DFT results

Crystal  System  Functional  Remark  net growth per cycle of nickel at a deposition temperature of 400 °C [atoms/nm²]  net growth per cycle of silicon at a deposition temperature of 400 °C [atoms/nm²]
thermal ALD of NiSi2 on Si-terminated NiSi2(111) from Ni(acac)2, then SiH4, then H2  doses: 10 Pa for 2 s then 100 Pa for 10 s then 100 Pa for 10 s, with 5 s purges, acac: acetylacetonate  a mean-field microkinetic model on RPBE//rev-vdW-DF2 (worse than guessing on published processes)  this model missed its lab check; the model has no sink for the precursor's carbon, so any that stays limits growth; saturation is unsure, as dense layers rebuild the surface; no growth of NiSi2; that may be false, as this functional puts deposition too far uphill  0.00  0.00
thermal ALD of Ni2Si on Ni-terminated δ-Ni2Si(100) (axes b < a < c) from Ni(tmeda)Cl2, then Si3H8  doses: 10 Pa for 2 s then 100 Pa for 10 s, with 5 s purges, tmeda: tetramethylethylenediamine  a mean-field microkinetic model on optB88-vdW//rev-vdW-DF2 (worse than guessing on published processes)  this model missed its lab check; growth from the precursor alone may be false; the model has no sink for the precursor's carbon, so any that stays limits growth; some by-products' volatility is assumed; saturation is unsure, as dense layers rebuild the surface; unlimited, CVD-like growth from an endless supply of gas, off the film's composition, with solid C favoured; the amount may depend on the film's assumed reach  45  89
thermal ALD of NiSi on Ni/Si-terminated NiSi(111) from Ni(CH2CHCH2)2, then SiH3Cl  doses: 10 Pa for 2 s then 100 Pa for 10 s, with 5 s purges  a mean-field microkinetic model on RPBE//rev-vdW-DF2 (worse than guessing on published processes)  this model missed its lab check; growth from the precursor alone may be false; the model has no sink for the precursor's carbon, so any that stays limits growth; unlimited, CVD-like growth from an endless supply of gas, off the film's composition, with solid C favoured; the precursor alone deposits more if its residues can form a compound  1.7  0.00